Calculated properties

A defect pair of an interstitial H atom and an O monovacancy in zircon (ZrSiO4) (charge -2, spin 1/2, about C1 symmetry, nucleus: Si with 4 O at 1.59 to 1.64 Å, 3.23 Å from the atom with the most spin) was studied in r2SCAN on HSE06 geometries, where its spin density integrated over the atom's Voronoi cell equals 0.004 electrons.

Within LAK ΔSCF on r2SCAN geometries, a Ga atom (neighbours O at 1.84, 1.85 and 1.99 Å; H at 1.56 Å; nearest metal Ga at 2.99 Å; 1.56 Å from the defect) at an O vacancy holding two H (charge 0; as two H on metals; the missing O was bonded to 2 Ga and 1 Zn; nearest metals Ga at 1.8 Å, Ga at 2.4 Å, Zn at 2.6 Å, Ga at 3.0 Å and Ga at 3.6 Å) in amorphous phase of In-Ga-Zn-O with 1:4:1 cation stoichiometry (remark: not checked against measurements; a learned potential made the glass; includes a lasting rearrangement of the glass) is found to have a Ga 2p XPS binding energy shift vs. the mean over Ga atoms in the defect-free film of -0.33 eV.